DFT results

| compound | symmetry | system | method | result |
|---|---|---|---|---|
| BSb | F-43m | - | PBE+D3+SOC | calculated band gap 0.64 eV |
| Al3NP2 | P3m1 | +0.8% biaxial strain in the (11-20) plane | PBEsol | lowest optical-branch frequency at the BZ center (negative for an imaginary mode) 88.74 cm⁻¹ |
| Mo$_2$IrCu | P4mm, tetragonal | - | r²SCAN | electronic DOS in a window of about ±0.2 eV centered on the Fermi energy 1.170 states/eV per atom; mean Fermi velocity ⟨v$_F$⟩ 2.340 10⁵ m/s |
| VNbC | P3m1, trigonal | - | PBEsol | mean atomic volume 12.3 Å³/atom |